Calculated properties

Q: What does HSE06 give for Sn4N5 in C2/m?
A: The atomic volume is 13.5 Å3/atom.

Q: What does HSE12s give for C₆H₉N₃S₂ in #4?
A: The calculated minimum direct band gap is 2.555 eV and the hole effective mass (harmonic mean over directions) is 1.971 m0.

Q: What does MACE-MPA-0 (machine-learned potential) give for MoAg in #51?
A: The atomic volume is 16.6 Å3/atom.

Q: What does r²SCAN+D3(BJ) give for 4H(a)-TaSe₂?
A: The calculated bandgap energy is 0.00 eV.
Experimentally, TaSe2 (2H, P63/mmc) has a band gap of 0 eV (a metal, no gap).

Q: What does LDA give for AgCo4 in I4/m?
A: The total magnetic moment per atom is 1.28 Bohr magnetons per atom.

Task: estimate the vdW-DF3-opt1 result for MnP-type MoAs.
Answer: calculated bandgap energy 0.00 eV

Q: What does MACE-MPA-0 (machine-learned potential) give for cubic perovskite TlMnF₃ (-1% [001] uniaxial strain)?
A: The strain-induced change in total energy is 0.362 meV per atom and the uniaxial stress (+ tensile, − compressive) is -0.722 GPa.

Task: estimate the PBEsol result for La2Mn2O5 in Pbam (+1.5% shear strain between [001] and [010]).
Answer: largest single-site spin moment (m_max) 2.936 μB, strain-induced change in total energy 0.481 meV per atom and τ_shear 0.850 GPa

Task: estimate the PBEsol result for CoNiIn₁₂ in #139 (+1.5% (110) biaxial strain).
Answer: electronic DOS in a window of about ±0.4 eV centered on the Fermi energy 0.565 states/eV per atom and avg. in-plane stress (+ = tension) 0.900 GPa

Q: What does HSE06+D3(BJ) give for VTiNbS₆ in #8 (-2.25% [010] uniaxial strain)?
A: The largest single-site spin moment (m_max) is 1.393 μB.

Q: What does PET-OMAD-S (machine-learned potential) give for Ag₉Al₅Ga in #146?
A: The atomic volume is 17.6 Å3/atom.

Task: estimate the PBEsol result for MnFe₂Sn in #123.
Answer: formation energy 0.08 eV/atom

Q: What does PET-OMat-S (machine-learned potential) give for TaFe₂Al in #123?
A: The atomic volume is 13.0 Å3/atom.

Q: What does MACE-MPA-0 (machine-learned potential) give for SnGe₂O₄ in #26?
A: The atomic volume is 14.4 Å3/atom.

Q: What does HSE06 give for LiVSe₂ in #164 (under 4 GPa pressure)?
A: The total magnetic moment per atom is 0.50 Bohr magnetons per atom.

Q: What does r2SCAN give for Mg₂SbAs₃ in #36?
A: The average electron effective mass is 0.39 m0.

Task: estimate the SCAN result for CaN₆ in #70 (-2.4% (100) biaxial strain).
Answer: average electron effective mass 0.82 m0

Q: What does HISS give for CoNi₄Cu₃ in #65?
A: The total magnetic moment per atom is 0.73 Bohr magnetons per atom.

Task: estimate the LDA result for In₂Ga₃As₂Sb₃ in #160 (remark: doubtful: it includes the strain energy of another functional's geometry).
Answer: formation energy -0.14 eV/atom

Task: estimate the MACE-MPA-0 (machine-learned potential) result for Ru₂IrO₆ in #164 (+1.6% (0001) biaxial strain).
Answer: atomic volume 9.9 Å3/atom

Task: estimate the vdW-DF-cx result for SbH3 in Ama2.
Answer: calculated minimum direct band gap 3.130 eV

Q: What does r2SCAN give for Sc₃Pd₂Ga₄ in #174?
A: The electronic DOS in a window of about ±0.2 eV centered on the Fermi energy is 0.346 states/eV per atom.

Task: estimate the PBEsol result for Ba₂CdTe₃ in #62.
Answer: formation energy -1.33 eV/atom

Task: estimate the PBEsol+DMFT result for C₆H₂₃N₃NiO₇S in #2.
Answer: calculated bandgap energy 4.68 eV